First-principles data

With rev-vdW-DF2, we obtain for Al(CH3CH(CH2)CH3)(Me-amd) adsorbed on Al/Sc-terminated Al3Sc(111) (Me-amd: N,N'-dimethylacetamidinate) (remark: this method missed its lab check) a formation energy relative to Al(s), CH₄(g), NH₃(g) and H₂(g) of 4.46 eV.
Calculations on substitutional N at the O site in a-InGaZnO with In:Ga:Zn = 3:1:2 (on a threefold O site with In neighbors at 2.07, 2.13 and 2.15 Å in the pristine host, Fermi energy at the conduction band edge, with respect to ½N₂ and ½O₂) with HSE06 hybrid DFT (remark: a learned potential made the glass; not checked against measurements, and a related check on crystals missed; one site in one model; includes a lasting rearrangement of the glass) yield a defect formation energy E^f[X^q] for q = +1 of 5.14 eV.
Calculations on Al(C2H5)3Br adsorbed on Al-terminated Al3Ta(110) with RPBE//rev-vdW-DF2 (remark: the same calculation in rev-vdW-DF2 missed its lab check) yield a formation energy relative to Al(s), HBr(g), CH₄(g) and H₂(g) of 3.46 eV.
With HISS, we obtain for oxygen vacancy near the a-SiO₂/a-InGaZnO₄ interface (4.3 Å into the a-InGaZnO₄ layer from interface 2, bonded to 4 Zn, E_F at E_V(a-InGaZnO₄), reference: O₂ molecules) (remark: one site in one model; not checked against measurements) an E^f (q = +1) of 1.09 eV.